DFT results

scheelite-type CaMoO4 (I41/a), +1% biaxial strain in the (001) plane by MACE-MPA-0 (machine-learned potential) -> energy relative to the unstrained cell 1.132 meV/atom, mean in-plane stress, positive in tension 1.286 GPa
CuInTe2 (I-42d), -2% uniaxial strain along [100] by DFT-PBEsol -> energy relative to the unstrained cell 1.285 meV/atom, uniaxial stress, positive in tension -0.678 GPa
AlCCl4CuO (P-1), +1% axial strain along [100] at fixed cross-section by rVV10 -> energy relative to the unstrained cell 0.152 meV/atom, uniaxial stress, positive in tension 0.205 GPa
ceria (CeO2) (Fm-3m), +1.5% biaxial strain in the (111) plane, other dimensions held by PBEsol+D3(BJ) -> energy relative to the unstrained cell 7.373 meV/atom, mean in-plane stress, positive in tension 6.124 GPa
F2O6P2Ti (P-3m1), (0001) biaxial strain, ε = +1.5% by optB88-vdW (remark: doubtful: it relaxed to a cell whose proportions differ from the given one's by over 8%) -> energy relative to the unstrained cell 4.021 meV/atom, mean in-plane stress, positive in tension 3.569 GPa
alpha-PbO2-type tin(IV) oxide, (001) biaxial strain, ε = +0.8% by DFT-r2SCAN -> energy relative to the unstrained cell 1.542 meV/atom, mean in-plane stress, positive in tension 2.575 GPa
AlAs3Ga3P (R3m), +2.4% (11-20) biaxial strain, out-of-plane dimension fixed by DFT-r2SCAN -> energy relative to the unstrained cell 14.34 meV/atom, mean in-plane stress, positive in tension 4.100 GPa
TaP (I41md), +0.8% biaxial strain in the (001) plane by r²SCAN+SOC -> energy relative to the unstrained cell 2.567 meV/atom, mean in-plane stress, positive in tension 3.234 GPa
potassium hexafluoroarsenate(V) (R-3), +3% axial strain along [0001] at fixed cross-section by DFT-r2SCAN -> energy relative to the unstrained cell 1.445 meV/atom, uniaxial stress, positive in tension 1.045 GPa
germanium(IV) oxide (Ima2), -1% [100] uniaxial strain by r²SCAN+SOC -> energy relative to the unstrained cell 0.273 meV/atom, uniaxial stress, positive in tension -0.440 GPa
Pb2SSe2Sn (P-3m1), +2% (10-10) biaxial strain, out-of-plane dimension fixed by DFT-PBEsol -> energy relative to the unstrained cell 8.348 meV/atom, mean in-plane stress, positive in tension 2.362 GPa
AlGaIn2P4 (Cm), -3.6% (100) biaxial strain, out-of-plane dimension fixed by GFN1-xTB (tight binding) -> energy relative to the unstrained cell 34.89 meV/atom, mean in-plane stress, positive in tension -7.063 GPa
MoSTe (Cm), +3% axial strain along [010] at fixed cross-section by PET-OMat-S+D3(BJ) (machine-learned potential) -> energy relative to the unstrained cell 9.364 meV/atom, uniaxial stress, positive in tension 4.551 GPa
O8Sr6Zr (Fm-3m), +1.5% [111] uniaxial strain by DFT-r2SCAN -> energy relative to the unstrained cell 1.737 meV/atom, uniaxial stress, positive in tension 2.146 GPa
Al3InSb4 (P3m1), (11-20) biaxial strain, ε = +1% by r²SCAN+D3(BJ) -> energy relative to the unstrained cell 2.114 meV/atom, mean in-plane stress, positive in tension 1.106 GPa
GaInPSb (Pmm2), (100) biaxial strain, ε = +2% by DFT-r2SCAN -> energy relative to the unstrained cell 8.025 meV/atom, mean in-plane stress, positive in tension 2.410 GPa